Task: estimate the ωB97M-V//ωB97X-D3(BJ) result for the gas-phase dissociative ionization e⁻ + MoO2Cl2(NMe3) → MoO2Cl(NMe3) + Cl⁺ + 2 e⁻ (remark: not checked against measurements).
Answer: 0 K thermochemical threshold energy 16.15 eV

Q: What does B2GP-PLYP-D3(BJ)//ωB97X-D3(BJ) give for the gas-phase ion-pair formation e⁻ + allyl → CH2CHCH⁺ (rearranged) + H⁻ + e⁻ (parent molecule: allyl radical) (remark: not checked against measurements)?
A: The 0 K thermochemical threshold energy is 11.37 eV.

Task: estimate the PBE0-D3(BJ)//ωB97X-D3(BJ) result for the gas-phase dissociative ionization e⁻ + SeCl(OEt) → Se(OEt) + Cl⁺ + 2 e⁻ (remark: not checked against measurements).
Answer: 0 K thermochemical threshold energy 15.66 eV

Q: What does CCSD(T)//ωB97X-D3(BJ) give for dissociative electron capture by gaseous InH2(OH2) to form the InH2⁻ anion and neutral H2O (remark: not checked against measurements)?
A: The 0 K thermochemical threshold energy is -1.07 eV.

Q: What does CCSD(T)//ωB97X-D3(BJ) give for the reaction GaF(NH2)(g) + e⁻ → Ga(NH2)⁺(g) + F⁻(g) + e⁻ (remark: not checked against measurements)?
A: The 0 K thermochemical threshold energy is 8.75 eV.

Task: estimate the B2GP-PLYP-D3(BJ)//ωB97X-D3(BJ) result for the gas-phase dissociative ionization e⁻ + Ge(dmamp) → Ge + dmamp⁺ (rearranged) + 2 e⁻ (dmamp: 1-dimethylamino-2-methyl-2-propoxo) (remark: not checked against measurements; an atom's spin-orbit lowering may be too small).
Answer: 0 K thermochemical threshold energy 9.02 eV

Q: What does ωB97M-V//ωB97X-D3(BJ) give for dissociative electron attachment to gas-phase CuCl(C2H4) yielding Cl⁻ and Cu(C2H4) (remark: not checked against measurements)?
A: The 0 K thermochemical threshold energy is 1.56 eV.

Task: estimate the PBE0-D3(BJ)//ωB97X-D3(BJ) result for the gas-phase ion-pair formation e⁻ + ScCl3(OMe2) → ScCl3⁻ + Me2O⁺ + e⁻ (remark: not checked against measurements).
Answer: 0 K thermochemical threshold energy 9.17 eV

Q: What does r2SCAN-D4//ωB97X-D3(BJ) give for the gas-phase dissociative ionization e⁻ + SiCpF → SiCp⁺ + F + 2 e⁻ (remark: not checked against measurements)?
A: The 0 K thermochemical threshold energy is 11.29 eV.

Task: estimate the ωB97M-V//ωB97X-D3(BJ) result for HfO⁺ formation from gas-phase HfOF (e⁻ + HfOF → HfO⁺ + F + 2e⁻) (remark: not checked against measurements).
Answer: 0 K thermochemical threshold energy 13.69 eV

Task: estimate the CCSD(T)//ωB97X-D3(BJ) result for the gas-phase dissociative electron attachment e⁻ + borazine → H5B3N3 (SMILES [B]1NBNBN1) + H⁻ (remark: not checked against measurements).
Answer: 0 K thermochemical threshold energy 3.88 eV

Q: What does CCSD(T)//ωB97X-D3(BJ) give for the gas-phase dissociative ionization e⁻ + PtCl4 → PtCl3 + Cl⁺ + 2 e⁻ (remark: not checked against measurements)?
A: The 0 K thermochemical threshold energy is 14.60 eV.

Task: estimate the PBE0-D3(BJ)//ωB97X-D3(BJ) result for dissociative electron attachment to gas-phase CoCl2(AsH3) yielding Cl⁻ and CoCl(AsH3) (remark: not checked against measurements).
Answer: 0 K thermochemical threshold energy 0.08 eV

Q: What does B2GP-PLYP-D3(BJ)//ωB97X-D3(BJ) give for the gas-phase dissociative electron attachment e⁻ + ReMe4 → ReMe3⁻ + CH3 (remark: not checked against measurements)?
A: The 0 K thermochemical threshold energy is 2.20 eV.

Q: What does ωB97M-V//ωB97X-D3(BJ) give for the gas-phase dissociative ionization e⁻ + SiMe2(nBu) → SiMe(nBu)⁺ + CH3 + 2 e⁻ (remark: not checked against measurements)?
A: The 0 K thermochemical threshold energy is 9.77 eV.

Task: estimate the PBE0-D3(BJ)//ωB97X-D3(BJ) result for the gas-phase dissociative ionization e⁻ + PbS2 → PbS + S⁺ + 2 e⁻ (remark: not checked against measurements).
Answer: 0 K thermochemical threshold energy 12.27 eV